compound & symmetry & system & functional & remark & result \\
\hline
EuHgPb & P6$_{3}$mc, hexagonal & (10$\bar{1}$0) surface, 17.2-Å-thick slab & DFT-PBEsol & doubtful: the average over energy may be far from the value at the Fermi level itself, and can even change the other way & mean density of states in a window of roughly ±0.2 eV centred on E$_{F}$ 1.639 states/eV per atom; spin polarization around the Fermi energy 81.88 % \\
Mg$_{2}$Sc$_{3}$Pd$_{4}$ & P$\bar{3}$m1, trigonal & (0001) surface, 8.7-Å-thick slab & HISS & - & mean density of states in a window of roughly ±0.2 eV centred on E$_{F}$ 0.524 states/eV per atom \\
W & Pm$\bar{3}$n, cubic & (311) surface, 3.6-Å-thick slab & DFT-PBEsol & - & mean density of states in a window of roughly ±0.2 eV centred on E$_{F}$ 1.178 states/eV per atom \\
RaCrS2 & - & (001) film, about 9 Å thick (on the ordered crystal's own axes), with Se for the outermost S & DFT-r2SCAN & - & mean density of states in a window of roughly ±0.2 eV centred on E$_{F}$ 0.159 states/eV per atom; spin polarization around the Fermi energy 99.99 %; largest single-site spin moment (m$_{max}$) 3.506 μ_B \\
MoCoNi$_{2}$ & Cmcm, orthorhombic & (001) surface, 6.2-Å-thick slab & DFT-r2SCAN & - & mean density of states in a window of roughly ±0.2 eV centred on E$_{F}$ 0.795 states/eV per atom \\
LaPdSn$_{2}$ & Cmcm, orthorhombic & - & optB88-vdW & - & mean density of states in a window of roughly ±0.2 eV centred on E$_{F}$ 0.458 states/eV per atom \\
YCo$_{2}$Si$_{2}$ & I4/mmm, tetragonal & - & DFT-HSE06 & - & mean density of states in a window of roughly ±0.2 eV centred on E$_{F}$ 0.222 states/eV per atom \\
Ga$_{7}$Al$_{3}$ & C2/m, monoclinic & (110) surface, 7.7-Å-thick slab & DFT-r2SCAN & - & mean density of states in a window of roughly ±0.2 eV centred on E$_{F}$ 0.332 states/eV per atom \\